DFT results

| Formula | System | Method | Remark | Shortest Si–O bond length [Å] | Longest Si–O bond length [Å] |
|---|---|---|---|---|---|
| CH3-functionalized a-SiO2 with 4.1 Si-CH3 sites per nm² | surface Si atom (bonded to 4 O; 2.2 Å below the adsorbate-free surface's top heavy atom) beside reacted Cl2 (split into CH3Cl (with CH3 from the slab, with no bond to the surface) and Cl (on Si)), adsorbate coverage of 0.69 per nm² | r2SCAN+rVV10 | one small patch, and a learned potential made the glass; other products may be lower | 1.60 | 1.64 |